Calculations on vacancy-trapped boron in platinum in Fm-3m (boron uptake from B2H6 with H2 evolution, at a site bordered by 5 Pt, counting the cost of creating the vacancy) with r²SCAN+rVV10 on rescaled r²SCAN geometries (remark: not checked against measurements; run without spin, though r2SCAN would give the crystal moments) yield a solution energy E_sol excluding zero-point energy of 0.25 eV and an E_sol incl. r2SCAN ZPE of -0.08 eV. With HISS + transition-state theory with a kT/h prefactor, we obtain for a regular Zn-O bond near the interface of amorphous HfO2 on amorphous In3GaZn2O8 (0.4 Å into the amorphous HfO2 from interface 2, total charge 0, reaction: Zn-O + H2 → Zn-H + H-O) (remark: one path at one site in one model; the bonds that change differ from those named; not checked against measurements) a log₁₀ of the forward reaction rate (s⁻¹) including zero-point energy at 125 °C of 0.2, a log₁₀ of the forward reaction rate (s⁻¹) including zero-point energy at 400 °C of 5.6, a zero-point-corrected log10 of the reverse reaction rate in s⁻¹ at 125 °C of 2.0 and a zero-point-corrected log10 of the reverse reaction rate in s⁻¹ at 400 °C of 6.7. With HSE06, we obtain for substitutional F at the O site in an amorphous ZrO2 stack between TiN(001) electrodes (interface 1, 2.0 Å from the electrode's outermost plane, site bonded to 1 Ti and 3 Zr, 8.6×10¹³ /cm²) (remark: one site in one model; includes another atom's leaving its site; includes a wider rearrangement of the stack; the oxide holds a little charge at the Fermi level; only its sign was checked against measurements) a ΔΦe, positive for increasing effective work function of -0.15 eV. Calculations on Pca21-phase Hf0.5Zr0.5O2 doped with 6.25% La and 3.12% Ti (cation-site basis) and containing 1.56% compensating O vacancies (O-site basis) (at zero stress, single quasirandom Zr15Hf14La2TiO63 supercell without domain walls, tensor axes: 1 long axis, 3 along P (P = 0 in fluorite)) with LDA (remark: not checked against measurements) yield an elastic constant C11 of 370 GPa, an elastic constant C22 of 375 GPa, an elastic constant C33 of 362 GPa, an elastic constant C23 of 130 GPa, an elastic constant C13 of 126 GPa and an elastic constant C12 of 153 GPa.